Simulation summary

Task: estimate the HSE06 on r2SCAN geometries result for a Zn atom (with a share of the trapped electrons; neighbours O at 1.98, 2.06 and 2.22 Å; nearest metal Ga at 2.49 Å; 3.62 Å from the defect) at an O vacancy holding one H (charge -1; as H on metal; the missing O was bonded to 2 Ga and 1 Zn; nearest metals Ga at 1.7 Å, Zn at 2.0 Å, Ga at 2.5 Å, Zn at 3.0 Å and Ga at 3.1 Å) in a-GaZnO (Ga:Zn = 2:1) (remark: such values missed their lab check; a learned potential made the glass; metals trap two of the electrons).
Answer: ⁶⁷Zn NQCC (C_Q) 22.7 MHz and EFG tensor asymmetry 0.88

Q: What does HSE06 on r2SCAN geometries give for a Zn atom (bonded to 4 O at 1.93 to 2.01 Å) in a-InZnO (In:Zn = 1:2) (defect-free, quenched sample 4) (remark: such values missed their lab check; a learned potential made the glass)?
A: The ⁶⁷Zn NQCC (C_Q) is -18.8 MHz.

Task: estimate the HSE06 on r2SCAN geometries result for a Zn atom (bonded to 5 O at 1.94 to 2.38 Å) in a-GaZnO (Ga:Zn = 1:1) (defect-free, quenched sample 8) (remark: such values missed their lab check; a learned potential made the glass).
Answer: ⁶⁷Zn NQCC (C_Q) 12.5 MHz

Task: estimate the r²SCAN result for a Zn atom (bonded to 4 O; 2.74 Å from the defect) at interstitial H (charge -1; as H on metal; nearest metals Zn at 1.7 Å, Zn at 1.7 Å, Zn at 2.6 Å, Ga at 2.7 Å and Zn at 2.7 Å) in a-GaZnO (Ga:Zn = 1:2) (remark: such values missed their lab check; a learned potential made the glass; usually not the lowest form at this charge).
Answer: ⁶⁷Zn NQCC (C_Q) 19.1 MHz and EFG tensor asymmetry 0.44

Task: estimate the r²SCAN result for a Zn atom (with a share of the trapped electrons; neighbours O at 1.98, 2.02 and 2.11 Å; nearest metal In at 2.62 Å; 1.27 Å from the defect) at an O vacancy (charge 0; the missing O was bonded to 2 In and 1 Zn; nearest metals Zn at 1.3 Å, In at 2.1 Å, In at 2.2 Å, Ga at 2.9 Å and Ga at 3.0 Å) in amorphous In-Ga-Zn-O (In:Ga:Zn = 2:1:3) (remark: such values missed their lab check; a learned potential made the glass).
Answer: ⁶⁷Zn NQCC (C_Q) 19.2 MHz and EFG tensor asymmetry 0.68

Q: What does r²SCAN give for a Zn atom (bonded to 4 O at 1.94 to 2.08 Å) in a-InZnO (In:Zn = 1:5) (defect-free, quenched sample 3) (remark: such values missed their lab check; a learned potential made the glass)?
A: The ⁶⁷Zn NQCC (C_Q) is 23.3 MHz and the EFG tensor asymmetry is 0.48.

Task: estimate the r²SCAN result for a Zn atom (bonded to 3 O; 3.53 Å from the defect) at an O vacancy holding two H (charge 0; as two H on metals; the missing O was bonded to 4 Zn; nearest metals Zn at 2.0 Å, Zn at 2.1 Å, Zn at 2.4 Å, Zn at 2.8 Å and Zn at 2.9 Å) in a-GaZnO (Ga:Zn = 1:5) (remark: such values missed their lab check; a learned potential made the glass; includes a lasting rearrangement of the glass).
Answer: ⁶⁷Zn NQCC (C_Q) 51.3 MHz and EFG tensor asymmetry 0.18

Task: estimate the r²SCAN result for a Zn atom (bonded to 4 O; 2.87 Å from the defect) (the lower in coupling of 2 such) at an O vacancy (charge +2; the missing O was bonded to 2 In and 2 Zn; nearest metals In at 2.4 Å, In at 2.5 Å, Zn at 2.5 Å, Zn at 2.9 Å and Zn at 2.9 Å) in a-InZnO (In:Zn = 1:3) (remark: such values missed their lab check; a learned potential made the glass).
Answer: ⁶⁷Zn NQCC (C_Q) -14.7 MHz and EFG tensor asymmetry 0.74

Task: estimate the r²SCAN result for a Zn atom (with a share of the trapped electrons; neighbours O at 1.89, 2.04 and 2.14 Å; nearest metal Zn at 2.39 Å; 3.36 Å from the defect) at interstitial H (charge -1; as a hydroxyl; nearest metals Zn at 2.2 Å, Zn at 2.4 Å, Ga at 2.4 Å, Zn at 2.7 Å and Zn at 2.8 Å) in amorphous In-Ga-Zn oxide (In:Ga:Zn = 1:3:6) (remark: such values missed their lab check; a learned potential made the glass; metals trap two of the electrons, and in HSE06 such forms are almost never as stable as charge +1; includes a lasting rearrangement of the glass; the sign means little, as η is near 1).
Answer: ⁶⁷Zn NQCC (C_Q) -22.8 MHz and EFG tensor asymmetry 0.93

Task: estimate the r²SCAN result for a Zn atom (neighbours O at 1.94, 1.99, 2.00 and 2.02 Å; nearest metal Zn at 3.04 Å; 2.17 Å from the defect) at an O vacancy (charge +2; the missing O was bonded to 2 Ga and 2 Zn; nearest metals Ga at 2.1 Å, Zn at 2.2 Å, Zn at 2.3 Å, Ga at 2.4 Å and In at 3.4 Å) in amorphous InGaZnO4 cooled from the melt at 3 K/ps (remark: such values missed their lab check; a learned potential made the glass).
Answer: ⁶⁷Zn NQCC (C_Q) 22.6 MHz and EFG tensor asymmetry 0.26